According to PBEsol+D3, a (100)-oriented Zn₄STe₃ surface (I-42m) (thickness t = 8.8 Å) has an electron affinity of 3.72 eV. At the HSE06 level, the (010) surface of BeCuGaSe3 (Cm) (5.7 Å film) shows an electron affinity of 4.05 eV. According to PBEsol, a (010)-oriented BiSrO₂Br surface (P2₁/m) (thickness t = 8.5 Å) has an electron affinity of 2.43 eV. According to r²SCAN+SOC, a (11-20)-oriented HgGeS surface (P3m1) (thickness t = 7.1 Å) has an electron affinity of 4.26 eV. At the HSE06 level, a (11-20)-oriented Bi₂Na₅Cs surface (P3m1) (thickness t = 10.9 Å) shows an electron affinity of 2.76 eV. According to HSE06, a (010)-oriented Sc₃AsTe₃ surface (P2₁/m) (thickness t = 9.9 Å) (remark: doubtful: this k-mesh is coarse for a metal) has an electron affinity of 4.81 eV. According to HSE06, a neutral tellurium-on-sulfur antisite defect (Te_S) (site 1 of 4) in a sheet of Sb₆S₄Te₅ (30-atom supercell) (remark: doubtful) has an electron affinity of 4.02 eV. At the WC level, a (11-20)-oriented HgCd₂S₃ surface (P3m1) (thickness t = 8.3 Å) shows an electron affinity of 4.60 eV. At the PBEsol level, a neutral tellurium-on-sulfur antisite defect (Te_S) (site 1 of 2) in a sheet of In₄S₂Se₃Te (20-atom supercell) (remark: doubtful) shows an electron affinity of 5.43 eV. At the PBEsol level, a (100)-oriented Zr₃Ca₂O₈ surface (C2/m) (thickness t = 15.7 Å) shows an electron affinity of 0.78 eV. According to HSE06, a (010)-oriented BiGaO₄ surface (Cmmm) (thickness t = 10.1 Å) has an electron affinity of 7.38 eV. At the PBEsol level, the (11-20) surface of InAu2SbBi2 (R3m) (4.7 Å film) shows an electron affinity of 4.07 eV.